Simulation summary

compound & system & theory & remark & mean initial-state Ga 1s binding-energy shift (of the 41 bonded to 4 O, relative to the mean of all) [eV] & mean initial-state Ga 1s binding-energy shift (of the 16 bonded to 5 O, relative to the mean of all) [eV] & mean initial-state Ga 1s binding-energy shift (of the 3 bonded to 6 O, relative to the mean of all) [eV] \\
\hline
amorphous Ga-Zn oxide (Ga:Zn = 5:1) & 60 Ga atoms, defect-free, quenched sample 7 & r2SCAN & not checked against measurements; a learned potential made the glass & 0.01 & 0.06 & -0.41 \\